## PtGe2(110)/B6P(10-11) junction
r²SCAN+rVV10 results
remark: this method failed a lab check: work of separation
work of separation W_sep: 2.41 J/m2

## P-3m1 SnS2(0001) on P-3m1 MgI2(0001)
r²SCAN+rVV10 with HSE06 band edges results
valence band offset (SnS2 relative to MgI2): -0.513 eV
conduction band offset (SnS2 relative to MgI2): -2.37 eV

## interface of PbTiO3 with NaTa0.25Sb0.75O3 on a (001) SrTiO3 substrate
a dielectric-dependent hybrid with spin–orbit coupling results
remark: this method failed a lab check: barrier for electrons
conduction band offset (NaTa0.25Sb0.75O3 relative to PbTiO3): 0.0343 eV

## NaCl(100) on a Ge(100) substrate
r²SCAN+rVV10 with HSE06 band edges results
valence band offset (NaCl relative to Ge): -4.45 eV
conduction band offset (NaCl relative to Ge): 1.57 eV

## interface of MgSe with InAlP (62.5% In) on a (110) AlAs0.625Sb0.375 substrate
HSE06 with spin–orbit coupling results
remark: this method failed a lab check: barrier for electrons
conduction band offset (In0.625Al0.375P relative to MgSe): -0.305 eV

## Sc(0001) on a fluorite-structured CaF2(111) substrate
r²SCAN+rVV10 with HSE06 band edges results
Schottky barrier height for electrons: 1.95 eV

## BaO(100) on a FeAs2(101) substrate
r²SCAN+rVV10 with HSE06 band edges results
valence band offset (BaO relative to FeAs2): -0.666 eV
conduction band offset (BaO relative to FeAs2): 1.24 eV

## Fm-3m CoSi2(110) on Pm-3m TmTl(110)
r²SCAN+rVV10 results
work of separation W_sep: 3.05 J/m2
shortest interatomic distance across the interface: 2.84 angstrom
work function difference (CoSi2 minus TmTl): 1.21 eV

## Zn(0001) contact to cubic ZnS(110), lattice match 4
r²SCAN+rVV10 with HSE06 band edges results
remark: this method failed a lab check: a barrier's change between two metals on one substrate
Schottky barrier height for electrons: 1.47 eV
Schottky barrier height for holes: 1.93 eV

## anatase HfO2
r²SCAN results
calculated electronic band gap: 5.0 eV
experimental value: HfO2 (phase not stated): band gap = 5.8 eV (approximate value)

## Fd-3m TiW(100) [bcc (100)] on Fm-3m CdF2(111), fit 2
r²SCAN+rVV10 results
remark: this method failed a lab check: work of separation
work of separation W_sep: 1.86 J/m2

## ScAl3(100) contact to monoclinic HfO2(111)
r²SCAN+rVV10 with HSE06 band edges results
remark: this method failed a lab check: a barrier's change between two metals on one substrate
Schottky barrier height for electrons: 1.28 eV
Schottky barrier height for holes: 4.39 eV

## Pt(100)/ZrRh3(100) junction, lattice match 2
r²SCAN+rVV10 results
work of separation W_sep: 6.27 J/m2
shortest interatomic distance across the interface: 2.78 angstrom
work function difference (Pt minus ZrRh3): 1.28 eV

## Dy on top of Ga2AsP(110)
r²SCAN with HSE06 band edges results
remark: this method failed a lab check: a barrier's change between two contacts on one III–V crystal; this method failed a lab check: a barrier's change between two nitrides or other such compounds on Si or Ge; 4f levels left out
Schottky barrier height for electrons: 0.941 eV
Schottky barrier height for holes: 0.866 eV

## Be3Ga8GeSi2B2As16 (space group P-4)
G0W0 with spin-orbit coupling results
calculated electronic band gap: 1.6 eV

## TiRu6Si5 (space group Cmmm), (100) surface
r²SCAN results
vacuum work function: 4.8 eV